Simulation summary

## BaLaRu2Ge2 (P4mm)
DFT (PBEsol) results
remark: without LO-TO splitting
ω$_{max}$(Γ): 260 cm-1

## tetragonal Li$_2$AgSbS$_4$ (I$\bar{4}$2m, #121)
DFT (r2SCAN) results
remark: without LO-TO splitting
ω$_{max}$(Γ): 380 cm-1